Simulation summary

Si: the Si(001) surface with 2 P and 4 H added, structure 8d6102 by PBEsol → energy from the start -0.07 eV
HfO2: monoclinic HfO2 with 1 Si and 2 H added, and 1 Hf and 1 O removed, in charge state −2, structure e6808a by PBEsol → energy from the start -1.44 eV
Al2O3: α-Al2O3 with 4 N added and 2 O removed, in charge state −2, structure d91749 by PBEsol → energy from the start 2.34 eV
TiN: the TiN(001) surface with 1 Cl, 1 O and 1 H added, and 1 Ti removed, structure 6c2e8c by PBEsol → energy from the start 1.64 eV
SiC: 4H-SiC with 2 N and 1 H added, and 3 C removed, in charge state +1, structure 66cbbc by PBEsol → energy from the start -2.25 eV
Ge: the Ge(001) surface with 3 O and 2 H added, structure d43bf1 by PBEsol → energy from the start 1.13 eV
Ru: the Ru(0001) surface with 1 C and 3 O added, structure 49dc1f by PBEsol → energy from the start -0.30 eV
InP: InP with 1 Si and 2 H added, and 2 In removed, structure fbfd90 by PBEsol → energy from the start 1.69 eV
AlN: AlN with 1 Ge added, and 1 Al and 2 N removed, in charge state −1, structure 99be36 by PBEsol → energy from the start -1.69 eV
Cu: the Cu(100) surface with 1 Cu and 2 Si added, structure 9b3afb by PBEsol → energy from the start -0.28 eV
SiO2: α-quartz with 1 O and 1 P added, and 1 Si removed, in charge state +1, structure b118a6 by PBEsol → energy from the start -0.27 eV
GaN: GaN with 2 N and 2 H added, in charge state +2, structure a0a402 by PBEsol → energy from the start -1.69 eV